Calculations on Ag2 Al2 Ga1 [No. 10] with DFT-r2SCAN yield a DOS near EF (about ±0.2 eV) of 0.350 states/eV per atom, a direction-averaged Drude plasma frequency of 6.900 eV and a direction-averaged ρλ of 10.91 10⁻¹⁶ Ω m².
Calculations on Mo1 Pd4 [No. 87] with DFT-PBEsol yield a DOS near EF (about ±0.2 eV) of 0.815 states/eV per atom, a Hill-averaged shear modulus GH of 94.79 GPa, a polycrystalline Young's modulus (Hill) of 250.5 GPa, an elastic stiffness coefficient c11 of 337.9 GPa, an elastic stiffness coefficient c12 of 164.4 GPa and an elastic stiffness coefficient c13 of 194.4 GPa.
With HSE06+D3(BJ), we obtain for SnPtS2Te2 [P2/m] (-2.4% uniaxial strain along [100]) a DOS near EF (about ±0.2 eV) of 0.065 states/eV per atom.
Calculations on Co1 Fe1 Si2 Sr1 [No. 119] (+2.25% (001) biaxial strain, out-of-plane dimension fixed) with rSCAN yield a DOS near EF (about ±0.2 eV) of 0.520 states/eV per atom.
With r2SCAN+SOC, we obtain for Li1 Ru1 Zn2 [No. 225] a DOS near EF (about ±0.2 eV) of 0.444 states/eV per atom.
Calculations on B1 C2 Zr6 [No. 162] (fixed Zr6C2N cell) with DFT-r2SCAN yield a DOS near EF (about ±0.2 eV) of 0.672 states/eV per atom.
With r2SCAN+SOC, we obtain for Co1 Cr1 Ta2 [No. 225] a DOS near EF (about ±0.2 eV) of 0.521 states/eV per atom, a largest local spin magnetic moment μ_spin of 1.403 Bohr magnetons and a largest absolute orbital contribution to an atom's magnetic moment of 0.084 Bohr magnetons.
Calculations on Ti1 Zn1 [No. 129] with DFT-r2SCAN yield a DOS near EF (about ±0.2 eV) of 0.817 states/eV per atom, a ⟨vF⟩ of 2.802 10⁵ m/s, a direction-averaged Drude plasma frequency of 4.063 eV, an in-plane Drude plasma frequency of 4.502 eV, an intraband plasma frequency ωp (E ∥ c) of 2.998 eV and a direction-averaged ρλ of 11.16 10⁻¹⁶ Ω m².
Calculations on Sn1 V5 [No. 65] with r2SCAN+SOC yield a DOS near EF (about ±0.2 eV) of 0.864 states/eV per atom.
Calculations on NbRuRhPt [Pmmm] with DFT-HSE06 yield a DOS near EF (about ±0.2 eV) of 0.323 states/eV per atom and a ⟨vF⟩ of 6.973 10⁵ m/s.
Calculations on RhPt3 [P4/mmm] with AM05 yield a DOS near EF (about ±0.2 eV) of 1.784 states/eV per atom, a ⟨vF⟩ of 3.452 10⁵ m/s and a total energy with respect to the Pm-3m structure of 0.72 meV atom⁻¹.
With DFT-r2SCAN, we obtain for Ag1 Au1 Bi4 [No. 123] a DOS near EF (about ±0.2 eV) of 0.325 states/eV per atom.
Calculations on Ba1 Cd1 Zn1 [No. 12] with DFT-PBEsol yield a DOS near EF (about ±0.2 eV) of 0.612 states/eV per atom, a Hill-averaged shear modulus GH of 11.71 GPa, a polycrystalline Young's modulus (Hill) of 31.39 GPa, a direction-averaged Drude plasma frequency of 3.005 eV, a direction-averaged ρλ of 29.46 10⁻¹⁶ Ω m² and a ν_VRH of 0.340.
With WC, we obtain for Co1 Fe1 Si1 Ti1 [No. 216] (+1.5% (001) biaxial strain, out-of-plane dimension fixed) a DOS near EF (about ±0.2 eV) of 0.501 states/eV per atom, a ⟨vF⟩ of 2.190 10⁵ m/s, a degree of spin polarisation around EF of 98.21 % and a largest local spin magnetic moment μ_spin of 0.603 Bohr magnetons.
Calculations on Pd4CuGaP [P4/mmm] with r2SCAN-L yield a DOS near EF (about ±0.2 eV) of 0.465 states/eV per atom.
Calculations on NiAs-type PtSn [P63/mmc] (+1.5% biaxial strain in the (0001) plane) with revTPSS yield a DOS near EF (about ±0.2 eV) of 0.363 states/eV per atom, a ⟨vF⟩ of 10.03 10⁵ m/s, a strain energy Es of 7.739 meV atom⁻¹ and an average in-plane stress (σxx + σyy)/2 (tensile > 0) of 3.921 GPa.
Calculations on MgYAuAg [F-43m] with DFT-PBEsol yield a DOS near EF (about ±0.2 eV) of 0.627 states/eV per atom, a ⟨vF⟩ of 5.886 10⁵ m/s, a Hill-averaged shear modulus GH of 20.92 GPa, a polycrystalline Young's modulus (Hill) of 58.01 GPa, an elastic stiffness coefficient c11 of 109.7 GPa and an elastic stiffness coefficient c12 of 73.10 GPa.
With DFT-HSE06, we obtain for ordered LaIn0.75Ga0.25 [No. 166] a DOS near EF (about ±0.2 eV) of 0.357 states/eV per atom.
Calculations on ScAuF6 [R-3] with rev-vdW-DF2+U+SOC yield a DOS near EF (about ±0.2 eV) of 1.040 states/eV per atom.
With DFT-PBEsol, we obtain for Ba2AuIn3 [Cm] (at 2 GPa) a DOS near EF (about ±0.2 eV) of 0.735 states/eV per atom.
Calculations on Ga3 La2 Pt1 [No. 44] with DFT-r2SCAN yield a DOS near EF (about ±0.2 eV) of 0.679 states/eV per atom.
With DFT (LDA), we obtain for Ag2 Co3 Ru3 [No. 156] (remark: not the ground state) a DOS near EF (about ±0.2 eV) of 1.319 states/eV per atom, a degree of spin polarisation around EF of -2.19 % and a largest local spin magnetic moment μ_spin of 1.410 Bohr magnetons.
With MS-B86bl, we obtain for ScO [P63/mmc] a DOS near EF (about ±0.2 eV) of 0.325 states/eV per atom.
With DFT-r2SCAN, we obtain for MgRhCuSn [F-43m] a DOS near EF (about ±0.2 eV) of 0.384 states/eV per atom, a ⟨vF⟩ of 8.438 10⁵ m/s, a direction-averaged Drude plasma frequency of 6.844 eV and a direction-averaged ρλ of 9.087 10⁻¹⁶ Ω m².
Calculations on Al2 Ba1 Ir1 Rh1 [No. 119] with SG4 yield a DOS near EF (about ±0.2 eV) of 0.272 states/eV per atom, a Hill-averaged shear modulus GH of 42.95 GPa, a polycrystalline Young's modulus (Hill) of 108.8 GPa, an elastic stiffness coefficient c11 of 162.5 GPa, an elastic stiffness coefficient c12 of 64.59 GPa and an elastic stiffness coefficient c13 of 46.14 GPa.
With DFT-r2SCAN, we obtain for Au4AgIn [C2/m] a DOS near EF (about ±0.2 eV) of 0.291 states/eV per atom, a Hill-averaged shear modulus GH of 19.56 GPa, a polycrystalline Young's modulus (Hill) of 55.80 GPa, a ν_VRH of 0.427, a longitudinal wave speed cL in a polycrystal of 3.146 km/s and a transverse acoustic velocity vT in polycrystalline form of 1.124 km/s.
With DFT-PBEsol, we obtain for BaRh2Cd [R-3m] a DOS near EF (about ±0.2 eV) of 0.610 states/eV per atom, a Hill-averaged shear modulus GH of 27.87 GPa, a polycrystalline Young's modulus (Hill) of 74.15 GPa, an elastic stiffness coefficient c11 of 184.8 GPa, an elastic stiffness coefficient c12 of 83.63 GPa and an elastic stiffness coefficient c13 of 21.20 GPa.
Calculations on Sr2PdCu [R3m] (-3% biaxial strain in the (11-20) plane) with DFT-r2SCAN yield a DOS near EF (about ±0.2 eV) of 0.635 states/eV per atom, a ⟨vF⟩ of 4.818 10⁵ m/s, a strain energy Es of 9.064 meV atom⁻¹ and an average in-plane stress (σxx + σyy)/2 (tensile > 0) of -1.510 GPa.
Calculations on CoNi3In4 [Im-3m] with DFT-PBEsol yield a DOS near EF (about ±0.2 eV) of 0.645 states/eV per atom, a degree of spin polarisation around EF of -37.78 %, a Hill-averaged shear modulus GH of 40.90 GPa, a polycrystalline Young's modulus (Hill) of 111.5 GPa, an elastic stiffness coefficient c11 of 159.8 GPa and an elastic stiffness coefficient c12 of 124.9 GPa.
With r2SCAN+rVV10, we obtain for Al1 Ca1 Ni3 Zn1 [No. 10] (uniaxial [100] strain of -1%) a DOS near EF (about ±0.2 eV) of 0.534 states/eV per atom, a strain energy Es of 0.686 meV atom⁻¹ and a uniaxial normal stress (compression negative) of -1.486 GPa.
Calculations on Fe1 Nb2 V3 [No. 166] (+3% (0001) biaxial strain, out-of-plane dimension fixed) with DFT-r2SCAN yield a DOS near EF (about ±0.2 eV) of 0.845 states/eV per atom, a strain energy Es of 34.24 meV atom⁻¹ and an average in-plane stress (σxx + σyy)/2 (tensile > 0) of 11.86 GPa.
Calculations on Ni1 P1 Se1 [No. 156] (fixed NiPTe cell) with r2SCAN+rVV10 yield a DOS near EF (about ±0.2 eV) of 0.293 states/eV per atom and a ⟨vF⟩ of 6.629 10⁵ m/s.